single Ta adatom on the Ru(10-10) surface by GGA-PBEsol => energy change on exchange with a surface atom -0.018 eV
F interstitial at the Σ7(321)[-111] symmetric tilt boundary in CsCl-structured NiAl, most stable interstitial site that displaces no host atom, one solute atom per 0.92 nm² by r²SCAN (remark: not checked against measurements) => segregation energy referenced to an interstitial site in bulk NiAl (negative values favor segregation) -1.88 eV
AlH(CH3)2 adsorbed on Al/Sc-terminated Al3Sc(111) precovered with 2.5 acac per nm², 2.03 nm² cell, acac: acetylacetonate by rev-vdW-DF2 => adsorbate-induced work function change 0.01 eV, top harmonic vibrational frequency of the adsorbed species 3020 1/cm
zircon (ZrSiO4), defect pair of La on the Zr site and P on the Si site, energetically preferred configuration in each charge state by r²SCAN (remark: not checked against measurements) => minimum principal component of the elastic dipole tensor for q = 0 (positive = expansive) 18.4 eV, P2 (q = 0), elastic dipole tensor eigenvalue with P1 ≤ P2 ≤ P3 (positive for expansion) 22.4 eV, maximum eigenvalue of the elastic dipole tensor Pij for q = 0 (positive = expansive) 22.8 eV
monoclinic hafnium oxide (space group P21/c), defect pair of C on the O site and Sc on the Hf site, charge 0, spin 1/2, on the O site with 3 Hf at a mean 2.08 Å, about C1 symmetry, nucleus: Hf with 7 O at 2.03 to 2.23 Å, 3.13 Å from the atom with the most spin by HSE => ∫(ρ↑ − ρ↓) dV over the atom's Voronoi cell 0.011 electrons, s-projected spin magnetization within the atom's PAW sphere 0.001 electrons, integrated p spin density inside the atomic PAW sphere 0.001 electrons, d contribution to the site's PAW-sphere spin magnetisation 0.009 electrons
Ru at the Σ9 (114)[1-10] symmetric tilt boundary in face-centred cubic Cu, replacing Cu, 3.69 solute atoms per nm² by LAK + Landauer transport (remark: the same calculation in r2SCAN missed its lab check on pure metals' clean boundaries; a lower structure may exist; may not be converged) => excess specific resistance relative to the clean boundary 0.271 fΩ m², specific resistance (resistance × area) 0.394 fΩ m², ⟨R⟩, average electron reflection probability 30.8 %, G/A (Landauer) 0.7824 ×10¹⁵ S/m²
polar orthorhombic (Pca21) HfO2 with Si on 6.25% of the cation sites and Ti on 6.25% of the cation sites, stress-free, one quasi-random Hf28Si2Ti2O64 cell, uniform polarization reversal through the tetragonal structure by GGA-PBEsol (remark: the same calculation in r2SCAN+rVV10 missed its lab check; the polar phase is strongly distorted; the tetragonal structure is distorted; real films switch at far lower fields) => intrinsic coercive field for forward switching, from the steepest slope of the energy path 13.6 MV/cm, intrinsic coercive field from the maximum slope of the switching path, backward 9.8 MV/cm
O_i near the a-Al2O3/a-SiO2 interface, 5.6 Å into the amorphous SiO2 from interface 1, bonded to 1 O + 1 Si at charge +1, bonded to 2 Si at charge -2, Fermi level at the VBM of amorphous Al2O3, against O2 molecules by HSE (remark: one site in one model; not converged with the cell's size; not checked against measurements) => defect formation energy in charge state +1 0.26 eV, defect formation energy in charge state 0 0.44 eV, defect formation energy in charge state -1 4.23 eV
amorphous InGaZnO_x (In/Ga/Zn molar ratio 5/1/3), In atom (with a share of the trapped electrons; neighbours O at 2.12, 2.15, 2.17 and 2.21 Å; nearest metal In at 2.91 Å; 3.73 Å from the defect) at an O vacancy holding one H (charge -1; as H on metal; the missing O was bonded to 2 In and 2 Zn; nearest metals Zn at 1.7 Å, Zn at 2.0 Å, In at 2.3 Å, In at 2.4 Å and Ga at 3.5 Å) by LAK on r²SCAN geometries (remark: such values missed their lab check, which had only other elements; a learned potential made the glass; it may ionize in a larger cell; metals trap two of the electrons, and in HSE06 such forms are almost never as stable as charge +1) => ¹¹⁵In C_Q -97 MHz, electric-field-gradient (EFG) asymmetry η 0.45
single-silanol-terminated (101) surface of α-cristobalite SiO2 with a hydroxyl density of 4.9 nm⁻², etch step (*O)3SiF + H2O(g) → (*O)2SiF(OH) + *OH (H2O breaking the Si-O back bond; biaxially strained by +2%), simulation box with 1.70 nm² in-plane area by HSE06-D3(BJ)//r²SCAN+rVV10 => computed electronic gap of the starting thin slab model, counting surface states 7.63 eV, vacuum-aligned HOMO level of the starting slab -9.05 eV, E_LUMO − E_vac of the slab before reaction -1.42 eV, computed energy gap Eg of the thin slab with its surface states at the transition state 7.42 eV, computed band gap of the thin slab with adsorbed products, including surface states 7.40 eV
clean Si(001)-2×1 with rebonded SB steps, reaction NH3(g) → NH2* + H* (dissociative adsorption) at the two atoms of the upper terrace's last dimer (bare Si and bare Si), 4.73 nm² cell by HSE06-D3(BJ)//r²SCAN+rVV10 (remark: not checked against measurements; the steps were kept buckled, though a level form with spins is lower in some methods) => adsorption energy before reaction (negative if bound) -1.63 eV, E(product) − E(separated reactants) -2.16 eV
cleavage of SiHCl3* into SiHCl2* and Cl* on the (111) face of Ni/Si-terminated NiSi predosed with 1.3 iPr-amd per square nanometre, 1.54 nm² cell, iPr-amd: N,N'-diisopropylacetamidinate by r²SCAN+rVV10//rev-vdW-DF2 (remark: the same calculation in rev-vdW-DF2 missed its lab check on clean surfaces' barriers; a lower path, on which other bonds change too, may exist) => transition-state energy relative to the adsorbed reactant 1.36 eV, reverse Ea relative to isolated adsorbed products 2.87 eV, apparent activation energy relative to the gas-phase reactant 0.85 eV